First-principles data

formula, space group, system, functional, remark, result
Li2BaSrH6, P4/mmm, -, GGA-PBEsol, doubtful, hole effective mass (harmonic mean over directions) 0.290 m₀
MgCdAl4O8, F-43m, -, rSCAN, doubtful, hole effective mass (harmonic mean over directions) 1.107 m₀
CdSn3O4, "P4mm, No. 99", -, PBE+D3(BJ), doubtful, hole effective mass (harmonic mean over directions) 0.929 m₀
Ge3Hf3N8, "P-6, No. 174", (0001)-plane biaxial strain: -1%, GGA-PBE, -, hole effective mass (harmonic mean over directions) 1.380 m₀; ΔE vs. the undeformed cell 2.553 meV per atom; mean in-plane stress σ∥ (positive = tensile) -2.592 GPa
YScIn2N4, Fmmm, -, GLLB-SC, -, hole effective mass (harmonic mean over directions) 0.601 m₀
zirconium dioxide (ZrO2), "Pca2_1, No. 29", -1.6% strain applied along the [001] axis, GGA-PBE, -, hole effective mass (harmonic mean over directions) 1.917 m₀; ΔE vs. the undeformed cell 3.025 meV per atom; uniaxial normal stress (compression negative) -4.920 GPa
GeTiO3, Pm-3m, -, LDA (VWN), doubtful, hole effective mass (harmonic mean over directions) 1.442 m₀
Sc3In2N5, "I4/mmm, No. 139", +0.75% strain applied along the [001] axis, r²SCAN, -, hole effective mass (harmonic mean over directions) 0.536 m₀